First-principles data

Compound & Symmetry & Case & Functional & Result \\
\hline
Ba$_2$AuBi & Fm-3m, #225 & - & G0W0 with spin-orbit coupling & computed electronic band gap 0.77 eV \\
Bi7Al8Mo(BO3)16 & C2 & - & r²SCAN & mean atomic volume 13.5 Å³ per atom \\
Ca5PbGe2 & I4/mcm & - & r²SCAN+rVV10 & density 4.00 g/cm³; E$_{coh}$ 3.56 eV atom⁻¹; density of states at the Fermi energy 0.114 per eV per atom \\
Ir$_3$InGa$_2$ & P4/mmm, #123 & - & r²SCAN & net spin moment 0.00 Bohr magnetons per atom \\
TlAgTe & Pnma, #62 & (1 0 0) facet & r²SCAN+rVV10 & E$_{vac}$ − E$_{VBM}$ 4.37 eV \\
FeCo2B & Pnma & interstitial Se & r²SCAN & change in the cell's net magnetic moment due to a single selenium interstitial -2.5 μ_B \\
La$_3$AsN$_2$ & Pmmn, #59 & - & HSE06 & computed minimum direct energy gap 0.84 eV; computed band gap including spin-orbit coupling 0.83 eV \\
chalcopyrite CuGaTe$_2$ & I-42d, #122 & - & r²SCAN+rVV10 & mean atomic volume 27.0 Å³ per atom \\
Zr4Co4Ge7 & I4/mmm & - & r²SCAN & bulk modulus B$_0$ 152 GPa \\
K$_2$FeF$_6$ & I4/mmm, #139 & - & r²SCAN+U & density 3.04 g/cm³ \\
Ba$_2$GeTe$_2$S$_2$ & P2$_1$/m, #11 & - & the study of doping limits (r²SCAN+rVV10, against HSE06's band edges) & n-type Fermi-level limit below E$_C$ -0.134 eV; E$_F$ − E$_V$ at the p-type doping limit -0.32 eV \\
K$_2$Pd$_3$P$_2$ & P2$_1$/c, #14 & - & r²SCAN & density 4.91 g/cm³; energy relative to the most stable decomposition products 9 meV/atom; E$_{coh}$ 3.50 eV atom⁻¹; density of states at the Fermi energy 0.31 per eV per atom \\
Zr3GeN2 & P63/mmc & - & r²SCAN & shear modulus G 100 GPa; elastic modulus 257 GPa \\
SrCaP2 & P-62m & - & HSE06 & computed minimum direct energy gap 1.82 eV; computed band gap including spin-orbit coupling 1.11 eV \\
Hg$_3$(BO$_3$)(PO$_4$) & Pna2$_1$, #33 & - & DD-r²SCANH with spin-orbit coupling & DD-r²SCANH E$_g$(min. direct) − E$_g$(fundamental) 0.20 eV \\
Y2Si3O3N4 & P21 & - & r²SCAN & density 4.28 g/cm³; energy relative to the most stable decomposition products 2 meV/atom; E$_{coh}$ 6.51 eV atom⁻¹ \\